Relaxed structures from a DFT study of CH3C(CH2)CH2 adsorbed on Al-terminated Ni2Al3(10-11)

They can include metastable forms and reference structures, such as a clean host or a free molecule. Learned potentials proposed many of the starting structures, and made any amorphous part.

A slab (Al60C4H7Ni30), relaxed in rev-vdW-DF2 with the first 50 atoms held:
101
Lattice="11.7163 0 0 -5.5533 10.3166 0 0 0 25" pbc="T T F"
Al 5.361 1.13 6
Al 1.908 3.193 6
Al -1.546 5.256 6
Al 6.716 7.32 6
Al 3.262 9.383 6
Al 2.685 0.572 6.107
Al 8.154 1.882 6.054
Al -0.769 2.635 6.107
Al 4.7 3.946 6.054
Al 7.493 4.698 6.107
Al 1.246 6.009 6.054
Al 4.039 6.762 6.107
Al -2.208 8.072 6.054
Al 0.585 8.825 6.107
Al 6.055 10.136 6.054
Ni 9.837 0.777 7.418
Ni 6.383 2.841 7.418
Ni 2.929 4.904 7.418
Ni -0.524 6.967 7.418
Ni -3.978 9.031 7.418
Ni 7.162 0.221 7.528
Ni 3.708 2.284 7.528
Ni 0.254 4.348 7.528
Ni -3.2 6.411 7.528
Ni 5.063 8.474 7.528
Al 2.598 0.427 8.839
Al -0.856 2.49 8.839
Al 7.407 4.553 8.839
Al 3.953 6.617 8.839
Al 0.499 8.68 8.839
Al 5.391 1.179 8.892
Al 8.184 1.932 8.946
Al 1.937 3.243 8.892
Al 4.73 3.995 8.946
Al -1.517 5.306 8.892
Al 1.276 6.059 8.946
Al 6.746 7.369 8.892
Al -2.178 8.122 8.946
Al 3.292 9.433 8.892
Al 6.085 10.185 8.946
Ni 7.074 0.074 10.257
Ni 3.62 2.138 10.257
Ni 0.166 4.201 10.257
Ni -3.287 6.264 10.257
Ni 4.975 8.328 10.257
Ni 0.945 1.582 10.366
Ni 9.207 3.645 10.366
Ni 5.753 5.708 10.366
Ni 2.299 7.771 10.366
Ni -1.155 9.835 10.366
Al 8.1 1.815 11.635
Al 1.213 5.923 11.64
Al -2.257 7.983 11.648
Al 5.998 10.062 11.633
Al 2.622 0.471 11.729
Al 5.431 1.225 11.742
Al -0.849 2.515 11.715
Al 4.646 3.846 11.699
Al -1.473 5.348 11.749
Al 3.967 6.621 11.707
Al 6.764 7.428 11.73
Al 0.51 8.697 11.699
Al 1.958 3.292 11.755
Al 7.433 4.595 11.761
Al 3.311 9.473 11.78
Ni 0.828 1.388 13.195
Ni 9.087 3.455 13.23
Ni 5.672 5.511 13.24
Ni 2.183 7.589 13.2
Ni -3.922 9.113 13.238
Ni -1.272 9.648 13.188
Ni 9.881 0.864 13.273
Ni 6.388 2.946 13.282
Ni 3.006 4.972 13.286
Ni -0.454 7.054 13.259
Al 5.241 1.178 14.402
Al 7.921 1.556 14.362
Al 1.982 3.122 14.434
Al -1.582 5.263 14.425
Al 1.079 5.681 14.398
Al 4.103 6.858 14.421
Al 6.777 7.272 14.385
Al -2.344 7.819 14.445
Al 0.634 8.95 14.436
Al 5.884 9.824 14.395
Al 2.677 0.573 14.522
Al -0.698 2.734 14.454
Al 3.256 9.359 14.495
Al 4.609 3.847 14.705
Al 7.503 4.64 14.663
C 7.342 4.283 16.809
H 7.539 3.205 16.85
C 4.876 3.886 16.856
H 5.011 2.808 16.998
C 6.016 4.7 17.089
H 8.144 4.893 17.236
H 3.929 4.258 17.264
H 4.841 6.521 17.265
H 6.615 6.78 17.29
C 5.805 6.097 17.588
H 5.793 6.06 18.693

A slab (Al60C4H7Ni30), relaxed in rev-vdW-DF2 with the first 50 atoms held:
101
Lattice="11.7163 0 0 -5.5533 10.3166 0 0 0 25" pbc="T T F"
Al 5.361 1.13 6
Al 1.908 3.193 6
Al -1.546 5.256 6
Al 6.716 7.32 6
Al 3.262 9.383 6
Al 2.685 0.572 6.107
Al 8.154 1.882 6.054
Al -0.769 2.635 6.107
Al 4.7 3.946 6.054
Al 7.493 4.698 6.107
Al 1.246 6.009 6.054
Al 4.039 6.762 6.107
Al -2.208 8.072 6.054
Al 0.585 8.825 6.107
Al 6.055 10.136 6.054
Ni 9.837 0.777 7.418
Ni 6.383 2.841 7.418
Ni 2.929 4.904 7.418
Ni -0.524 6.967 7.418
Ni -3.978 9.031 7.418
Ni 7.162 0.221 7.528
Ni 3.708 2.284 7.528
Ni 0.254 4.348 7.528
Ni -3.2 6.411 7.528
Ni 5.063 8.474 7.528
Al 2.598 0.427 8.839
Al -0.856 2.49 8.839
Al 7.407 4.553 8.839
Al 3.953 6.617 8.839
Al 0.499 8.68 8.839
Al 5.391 1.179 8.892
Al 8.184 1.932 8.946
Al 1.937 3.243 8.892
Al 4.73 3.995 8.946
Al -1.517 5.306 8.892
Al 1.276 6.059 8.946
Al 6.746 7.369 8.892
Al -2.178 8.122 8.946
Al 3.292 9.433 8.892
Al 6.085 10.185 8.946
Ni 7.074 0.074 10.257
Ni 3.62 2.138 10.257
Ni 0.166 4.201 10.257
Ni -3.287 6.264 10.257
Ni 4.975 8.328 10.257
Ni 0.945 1.582 10.366
Ni 9.207 3.645 10.366
Ni 5.753 5.708 10.366
Ni 2.299 7.771 10.366
Ni -1.155 9.835 10.366
Al 4.683 3.865 11.643
Al 1.216 5.919 11.649
Al -2.273 8.003 11.649
Al 5.992 10.082 11.642
Al 2.594 0.456 11.712
Al 8.091 1.777 11.692
Al -1.475 5.376 11.688
Al 3.98 6.627 11.712
Al 0.525 8.724 11.716
Al 5.406 1.229 11.75
Al -0.813 2.552 11.782
Al 1.992 3.279 11.761
Al 7.441 4.621 11.782
Al 6.752 7.434 11.761
Al 3.328 9.469 11.751
Ni 9.102 3.469 13.125
Ni 9.858 0.865 13.233
Ni 6.451 2.9 13.233
Ni -0.462 7.072 13.222
Ni 2.194 7.582 13.196
Ni -1.271 9.653 13.196
Ni 0.796 1.404 13.278
Ni 2.995 4.995 13.262
Ni 5.667 5.493 13.278
Ni -3.929 9.132 13.262
Al -1.556 5.241 14.307
Al 2.757 0.702 14.438
Al 5.445 1.077 14.425
Al 1.809 3.228 14.445
Al 4.513 3.592 14.385
Al 1.082 5.762 14.435
Al 4.119 6.887 14.438
Al 6.794 7.25 14.445
Al -2.347 7.811 14.434
Al 3.175 9.431 14.425
Al 5.833 9.803 14.385
Al 0.602 8.853 14.49
Al 8.086 1.768 14.694
Al -0.887 2.592 14.723
Al 7.511 4.574 14.723
C 8.511 2.48 16.582
C 10.052 2.551 16.607
C 7.84 3.869 16.607
H 10.457 1.631 17.067
H 6.836 3.787 17.064
H -1.304 3.397 17.223
H 8.411 4.588 17.226
H 8.41 0.572 17.663
H 6.881 1.483 17.662
C 7.979 1.587 17.708
H 8.234 2.016 18.696

A slab (Al60C4H7Ni30), relaxed in rev-vdW-DF2 with the first 50 atoms held:
101
Lattice="11.7163 0 0 -5.5533 10.3166 0 0 0 25" pbc="T T F"
Al 5.361 1.13 6
Al 1.908 3.193 6
Al -1.546 5.256 6
Al 6.716 7.32 6
Al 3.262 9.383 6
Al 2.685 0.572 6.107
Al 8.154 1.882 6.054
Al -0.769 2.635 6.107
Al 4.7 3.946 6.054
Al 7.493 4.698 6.107
Al 1.246 6.009 6.054
Al 4.039 6.762 6.107
Al -2.208 8.072 6.054
Al 0.585 8.825 6.107
Al 6.055 10.136 6.054
Ni 9.837 0.777 7.418
Ni 6.383 2.841 7.418
Ni 2.929 4.904 7.418
Ni -0.524 6.967 7.418
Ni -3.978 9.031 7.418
Ni 7.162 0.221 7.528
Ni 3.708 2.284 7.528
Ni 0.254 4.348 7.528
Ni -3.2 6.411 7.528
Ni 5.063 8.474 7.528
Al 2.598 0.427 8.839
Al -0.856 2.49 8.839
Al 7.407 4.553 8.839
Al 3.953 6.617 8.839
Al 0.499 8.68 8.839
Al 5.391 1.179 8.892
Al 8.184 1.932 8.946
Al 1.937 3.243 8.892
Al 4.73 3.995 8.946
Al -1.517 5.306 8.892
Al 1.276 6.059 8.946
Al 6.746 7.369 8.892
Al -2.178 8.122 8.946
Al 3.292 9.433 8.892
Al 6.085 10.185 8.946
Ni 7.074 0.074 10.257
Ni 3.62 2.138 10.257
Ni 0.166 4.201 10.257
Ni -3.287 6.264 10.257
Ni 4.975 8.328 10.257
Ni 0.945 1.582 10.366
Ni 9.207 3.645 10.366
Ni 5.753 5.708 10.366
Ni 2.299 7.771 10.366
Ni -1.155 9.835 10.366
Al 8.105 1.796 11.642
Al 1.206 5.909 11.647
Al -2.263 7.993 11.629
Al 6.018 10.049 11.638
Al 5.444 1.244 11.694
Al -0.836 2.515 11.713
Al 4.623 3.854 11.702
Al 7.411 4.568 11.697
Al 3.961 6.624 11.704
Al 0.509 8.717 11.711
Al 2.634 0.482 11.765
Al 1.95 3.27 11.844
Al -1.492 5.351 11.755
Al 6.768 7.4 11.774
Al 3.321 9.473 11.751
Ni 2.19 7.624 13.142
Ni 9.86 0.852 13.243
Ni 0.854 1.395 13.209
Ni 9.108 3.466 13.168
Ni 5.65 5.53 13.208
Ni -0.464 7.041 13.244
Ni -1.285 9.634 13.198
Ni 6.423 2.949 13.254
Ni 2.998 4.971 13.273
Ni -3.937 9.095 13.258
Al 5.367 1.113 14.328
Al 7.992 1.668 14.428
Al 7.582 4.79 14.446
Al -1.444 5.176 14.448
Al 1.167 5.834 14.432
Al -2.381 7.733 14.393
Al 3.197 9.393 14.447
Al 5.878 9.88 14.406
Al -0.769 2.616 14.468
Al 4.038 6.829 14.452
Al 6.677 7.312 14.475
Al 0.589 8.866 14.475
Al 2.663 0.49 14.617
Al 1.807 3.244 14.654
Al 4.651 3.82 14.661
C 2.699 1.231 16.493
C 2.595 2.768 16.504
C 3.981 3.443 16.526
H 1.775 0.8 16.928
H 3.884 4.455 16.965
H 3.539 0.866 17.116
H 4.698 2.887 17.162
H 0.725 2.802 17.656
C 1.731 3.255 17.672
H 1.603 4.351 17.656
H 2.205 2.99 18.638

A slab (Al60C4H7Ni30), relaxed in rev-vdW-DF2 with the first 50 atoms held:
101
Lattice="11.7163 0 0 -5.5533 10.3166 0 0 0 25" pbc="T T F"
Al 5.361 1.13 6
Al 1.908 3.193 6
Al -1.546 5.256 6
Al 6.716 7.32 6
Al 3.262 9.383 6
Al 2.685 0.572 6.107
Al 8.154 1.882 6.054
Al -0.769 2.635 6.107
Al 4.7 3.946 6.054
Al 7.493 4.698 6.107
Al 1.246 6.009 6.054
Al 4.039 6.762 6.107
Al -2.208 8.072 6.054
Al 0.585 8.825 6.107
Al 6.055 10.136 6.054
Ni 9.837 0.777 7.418
Ni 6.383 2.841 7.418
Ni 2.929 4.904 7.418
Ni -0.524 6.967 7.418
Ni -3.978 9.031 7.418
Ni 7.162 0.221 7.528
Ni 3.708 2.284 7.528
Ni 0.254 4.348 7.528
Ni -3.2 6.411 7.528
Ni 5.063 8.474 7.528
Al 2.598 0.427 8.839
Al -0.856 2.49 8.839
Al 7.407 4.553 8.839
Al 3.953 6.617 8.839
Al 0.499 8.68 8.839
Al 5.391 1.179 8.892
Al 8.184 1.932 8.946
Al 1.937 3.243 8.892
Al 4.73 3.995 8.946
Al -1.517 5.306 8.892
Al 1.276 6.059 8.946
Al 6.746 7.369 8.892
Al -2.178 8.122 8.946
Al 3.292 9.433 8.892
Al 6.085 10.185 8.946
Ni 7.074 0.074 10.257
Ni 3.62 2.138 10.257
Ni 0.166 4.201 10.257
Ni -3.287 6.264 10.257
Ni 4.975 8.328 10.257
Ni 0.945 1.582 10.366
Ni 9.207 3.645 10.366
Ni 5.753 5.708 10.366
Ni 2.299 7.771 10.366
Ni -1.155 9.835 10.366
Al 8.107 1.803 11.601
Al 4.669 3.865 11.644
Al 1.218 5.915 11.647
Al -2.276 8.002 11.647
Al 5.999 10.07 11.644
Al 2.59 0.455 11.72
Al -1.469 5.387 11.672
Al 3.981 6.623 11.72
Al 0.517 8.71 11.702
Al 5.41 1.216 11.766
Al -0.814 2.547 11.774
Al 1.982 3.272 11.771
Al 7.437 4.618 11.774
Al 6.751 7.423 11.77
Al 3.315 9.466 11.766
Ni 9.887 0.832 13.245
Ni 6.408 2.91 13.245
Ni 9.088 3.445 13.156
Ni -0.459 7.076 13.207
Ni 2.202 7.574 13.198
Ni -1.283 9.656 13.198
Ni 0.76 1.393 13.313
Ni 2.971 4.988 13.266
Ni 5.675 5.457 13.313
Ni -3.924 9.106 13.266
Al 7.944 1.531 14.297
Al -1.549 5.252 14.278
Al 4.456 3.592 14.402
Al 1.075 5.785 14.445
Al -2.324 7.815 14.445
Al 5.859 9.753 14.402
Al 2.707 0.684 14.46
Al 5.33 1.095 14.468
Al 1.746 3.234 14.46
Al 4.128 6.835 14.46
Al 6.829 7.197 14.46
Al 0.629 8.898 14.457
Al 3.247 9.339 14.468
Al -0.959 2.595 14.709
Al 7.548 4.512 14.709
C -1.488 2.898 16.83
C 8.065 4.191 16.83
C 8.818 2.995 17.024
H -0.917 3.82 16.996
H 8.606 5.13 16.995
H 8.57 0.833 17.199
H 7.03 1.754 17.203
H -1.018 2.022 17.297
H 7.071 4.189 17.297
C 8.087 1.772 17.508
H 8.103 1.793 18.614

A slab (Al60C4H7Ni30), relaxed in rev-vdW-DF2 with the first 50 atoms held:
101
Lattice="11.7163 0 0 -5.5533 10.3166 0 0 0 25" pbc="T T F"
Al 5.361 1.13 6
Al 1.908 3.193 6
Al -1.546 5.256 6
Al 6.716 7.32 6
Al 3.262 9.383 6
Al 2.685 0.572 6.107
Al 8.154 1.882 6.054
Al -0.769 2.635 6.107
Al 4.7 3.946 6.054
Al 7.493 4.698 6.107
Al 1.246 6.009 6.054
Al 4.039 6.762 6.107
Al -2.208 8.072 6.054
Al 0.585 8.825 6.107
Al 6.055 10.136 6.054
Ni 9.837 0.777 7.418
Ni 6.383 2.841 7.418
Ni 2.929 4.904 7.418
Ni -0.524 6.967 7.418
Ni -3.978 9.031 7.418
Ni 7.162 0.221 7.528
Ni 3.708 2.284 7.528
Ni 0.254 4.348 7.528
Ni -3.2 6.411 7.528
Ni 5.063 8.474 7.528
Al 2.598 0.427 8.839
Al -0.856 2.49 8.839
Al 7.407 4.553 8.839
Al 3.953 6.617 8.839
Al 0.499 8.68 8.839
Al 5.391 1.179 8.892
Al 8.184 1.932 8.946
Al 1.937 3.243 8.892
Al 4.73 3.995 8.946
Al -1.517 5.306 8.892
Al 1.276 6.059 8.946
Al 6.746 7.369 8.892
Al -2.178 8.122 8.946
Al 3.292 9.433 8.892
Al 6.085 10.185 8.946
Ni 7.074 0.074 10.257
Ni 3.62 2.138 10.257
Ni 0.166 4.201 10.257
Ni -3.287 6.264 10.257
Ni 4.975 8.328 10.257
Ni 0.945 1.582 10.366
Ni 9.207 3.645 10.366
Ni 5.753 5.708 10.366
Ni 2.299 7.771 10.366
Ni -1.155 9.835 10.366
Al 8.1 1.809 11.636
Al 4.659 3.854 11.634
Al 1.198 5.914 11.628
Al 6.019 10.036 11.649
Al 2.607 0.431 11.726
Al -0.843 2.53 11.72
Al -1.489 5.375 11.719
Al 3.965 6.628 11.688
Al -2.273 7.995 11.653
Al 0.505 8.709 11.69
Al 3.322 9.482 11.749
Al 5.408 1.208 11.771
Al 1.964 3.275 11.751
Al 7.437 4.601 11.764
Al 6.761 7.389 11.844
Ni 2.201 7.609 13.116
Ni 9.887 0.861 13.231
Ni 0.838 1.425 13.16
Ni 9.081 3.477 13.235
Ni 2.951 4.964 13.225
Ni 5.644 5.519 13.2
Ni -0.446 7.059 13.195
Ni -1.268 9.629 13.239
Ni 6.413 2.884 13.259
Ni -3.919 9.064 13.339
Al 7.987 1.554 14.403
Al 4.508 3.666 14.404
Al -1.44 5.214 14.38
Al 1.138 5.844 14.433
Al 3.993 6.738 14.43
Al 3.353 9.303 14.441
Al 5.947 9.988 14.447
Al 2.694 0.64 14.481
Al 5.332 1.095 14.48
Al -0.783 2.631 14.518
Al 1.825 3.213 14.452
Al -2.323 7.746 14.453
Al 0.669 8.876 14.45
Al 7.414 4.601 14.605
Al 6.523 7.406 14.653
C -2.48 6.274 16.035
C 7.9 5.585 16.349
H -1.63 5.608 16.359
C 6.849 6.682 16.51
H -2.282 7.124 16.741
H 5.896 6.262 16.878
H 7.174 7.45 17.245
H 8.789 3.886 17.427
C 8.024 4.671 17.57
H 7.068 4.17 17.793
H 8.309 5.256 18.467
